Calculations on potassium hexachlororuthenate(IV) [C2/m, no. 12] with r2SCAN+rVV10 yield an electron occupation of the 3p subshell per potassium atom of 6.0, an occupied K 3p band centre relative to the VBM of -12.59 eV, an electron occupation of the 4d subshell per ruthenium atom of 6.3, an occupied Ru 4d band centre relative to the VBM of -3.49 eV, an electron occupation of the 3p subshell per chlorine atom of 5.4 and an occupied Cl 3p band centre relative to the VBM of -2.78 eV. With r2SCAN meta-GGA, we obtain for holmium hydride oxide [F-43m, no. 216] a V/N of 11.9 Å^3/atom. Calculations on Ba2Ag2Zn15 [R-3m] with r2SCAN meta-GGA yield a Fermi-level DOS projected onto Ba 5d orbitals (per eV per Ba atom) of 0.98, a Fermi-level DOS projected onto Ag 4d orbitals (per eV per Ag atom) of 0.042 and a Fermi-level DOS projected onto Zn 3d orbitals (per eV per Zn atom) of 0.008. With r2SCAN+U+rVV10, we obtain for AgCoCl<sub>3</sub> [C2/c, no. 15] a m* of holes at 5° from the normal to (100) of 2.8 mₑ, a b-axis hole mass m<sub>h</sub>,b of 3.2 mₑ and an effective mass of holes at 5° to the c-axis of 7.3 mₑ. Calculations on SrMg<sub>2</sub>IrGa [P4/mmm, no. 123] with r2SCAN meta-GGA yield a theoretical E<sub>g</sub> of 0.00 eV. Calculations on La<sub>8</sub>Co<sub>3</sub>Ni<sub>2</sub> [C2/m, no. 12] with r2SCAN meta-GGA yield an average volume of lanthanum atoms by Bader partitioning of 30.1 Å^3, an average volume of cobalt atoms by Bader partitioning of 25.6 Å^3 and an average volume of nickel atoms by Bader partitioning of 26.7 Å^3. Calculations on Y2Pt4Ge3Sb [P-4m2] with r2SCAN meta-GGA yield an electron occupation of the 4p subshell per germanium atom of 2.9, a mean energy of the filled germanium 4p states measured from the Fermi level of -4.16 eV, an electron occupation of the 5s subshell per antimony atom of 1.6, a mean energy of the filled antimony 5s states measured from the Fermi level of -10.26 eV, an electron occupation of the 5p subshell per antimony atom of 3.3 and a mean energy of the filled antimony 5p states measured from the Fermi level of -4.64 eV. With r2SCAN meta-GGA, we obtain for VFe<sub>4</sub>Pd<sub>5</sub> [P4/mmm, no. 123] a total magnetic moment per atom of 0.00 Bohr magnetons per atom.